DFT results

formula & space group & method & Hill-averaged shear modulus G$_{H}$ [GPa] & modulus of elasticity (Hill average) [GPa] & elastic constant C$_{11}$ [GPa] & elastic constant C$_{12}$ [GPa] & elastic constant C$_{44}$ [GPa] & Poisson's ratio ν$_{H}$ in the Hill approximation \\
\hline
C4 Ta3 Ti1 & Pm$\bar{3}$m, cubic & MACE-MPA-0 (machine-learned potential) & 223.1 & 551.7 & 715.2 & 165.7 & 194.1 & 0.236 \\
Li2 Na1 Pb1 & Fm$\bar{3}$m, cubic & MACE-MPA-0 (machine-learned potential) & 19.70 & 48.10 & 47.03 & 19.59 & 25.10 & 0.221 \\